- CoSi$_2$ (Fm$\bar{3}$m, No. 225), free-standing (110) nanofilm (thickness 3.01 nm), 16 atomic layers, 300 K, current along [1-10]: DFT-r2SCAN (remark: not checked against measurements) ballistic-limit G/W (chemical potential shift Δμ = -0.2 eV) 29.9 G₀/nm, ballistic-limit G/W (chemical potential shift Δμ = -0.1 eV) 27.9 G₀/nm, ballistic-limit G/W (chemical potential shift Δμ = +0.1 eV) 26.2 G₀/nm, ballistic-limit G/W (chemical potential shift Δμ = +0.2 eV) 24.5 G₀/nm
- organosilicate glass (SiCOH) with CH3/Si = 1/3 (Si$_{30}$C$_{10}$O$_{55}$H$_{30}$ model), reaction Si-CH3 + HF → Si-F + CH4 of one molecule with one Si-CH3 bond, at one 1.84 Å bond picked as typical, with the attacked Si bonded to 3 O and 1 C, and the leaving C to 3 H and 1 Si at angles of 111°, 111° and 111° to the bond, with the molecule beside it, before it reacts: r2SCAN+rVV10 (remark: the glass is a bond-switching model) Si(attacked)–C(leaving) distance 1.83 angstrom, d(Si–F) between the attacked atom and the F from the molecule 4.13 angstrom, F(molecule)–H(transferred) distance 0.95 angstrom, leaving C–transferred H separation 3.80 angstrom
- asymmetric 26.5° grain boundary (7 -12 4)/(-13 -6 2) (Σ19) in fcc Ir: LAK + Landauer transport (remark: the same calculation in r2SCAN missed its lab check) area-specific resistance 0.636 fΩ m², electron reflection coefficient R (mean), (7 $\bar{1}$2 4) side incidence 55.6 %, electron reflection coefficient R (mean), ($\bar{1}$3 $\bar{6}$ 2) side incidence 56.4 %, Landauer–Büttiker conductance per unit area 0.8801 ×10¹⁵ S/m²
- CH$_3$CH$_2$CH$_2$C adsorbed on TiN(100) exposing both N and Ti atoms: r2SCAN+rVV10//rev-vdW-DF2 (remark: the same calculation in rev-vdW-DF2 missed its lab check) formation energy referenced to gas-phase CH$_4$ and H$_2$ 4.32 eV